First-principles data

PBEsol gives Hf3CuZn2 (P4/mmm) a lowest optical-branch frequency at the BZ center (negative for an imaginary mode) of 76.88 cm⁻¹. MACE-MPA-0 (machine-learned potential) gives LuScTi4Co6 (I4/mmm) (at 5 GPa) a lowest optical-branch frequency at the BZ center (negative for an imaginary mode) of 79.53 cm⁻¹.